First-principles data

Ir2MgMn5 [Amm2]
functional: MACE-MPA-0 (machine-learned potential)
lowest optical phonon at the zone centre (negative if imaginary): 67.20 cm⁻¹

rock-salt CsCl [Fm-3m], -1% biaxial strain in the (001) plane
functional: HSE06@PBE
calculated band gap: 6.3 eV
expt.: unstrained CsCl (Pm-3m): band gap = 8.1 eV